With DFT (PBEsol), we obtain for trigonal BiSrPO$_{6}$ (P312, #149) a mean electron mass of 0.45 m_e.
With DFT (r2SCAN), we obtain for monoclinic AuKO$_{2}$ (C2/m, #12) a mean electron mass of 0.90 m_e.
With DFT (PBEsol), we obtain for Sc3InO6 (R-3) a mean electron mass of 0.71 m_e.
Calculations on Rb2K2Na4Se3S (I4mm) with optB88-vdW yield a mean electron mass of 0.25 m_e.
Calculations on tetragonal HgCs$_{2}$Te$_{2}$ (I4/mmm, #139) with DFT (PBEsol) yield a mean electron mass of 0.40 m_e.
Calculations on trigonal YLiS$_{2}$ (P$\bar{3}$m1, #164) with DFT (r2SCAN) yield a mean electron mass of 0.61 m_e.
Calculations on tetragonal CuKI$_{2}$ (I$\bar{4}$2d, #122) with mBJ yield a mean electron mass of 0.37 m_e.
With TASK, we obtain for Ba2TeCl2 (P-3m1) a mean electron mass of 0.61 m_e.
With AM05, we obtain for hexagonal LuKO$_{2}$ (P6$_{3}$/mmc, #194) a mean electron mass of 0.40 m_e.
With r2SCAN+rVV10, we obtain for Cd2Be2SeTe3 (P3m1) a mean electron mass of 0.18 m_e.
With r2SCAN+D3(BJ), we obtain for RbLiTeCl6 (P312) a mean electron mass of 1.66 m_e.
Calculations on YTeF (P63mc) with GLLB-SC yield a mean electron mass of 0.90 m_e.
With DFT (PBEsol), we obtain for hexagonal AlSr$_{3}$PO$_{3}$ (P6$_{3}$/mmc, #194) a mean electron mass of 0.19 m_e.
Calculations on trigonal Zn$_{3}$SeTe$_{2}$ (P3m1, #156) with hybrid DFT (HSE06) yield a mean electron mass of 0.14 m_e.
Calculations on CaGa2O4 (Fd-3m) with LDA (VWN) yield a mean electron mass of 0.30 m_e.
With r2SCAN+D3(BJ), we obtain for NaLiGa2Te4 (I-4) a mean electron mass of 0.59 m_e.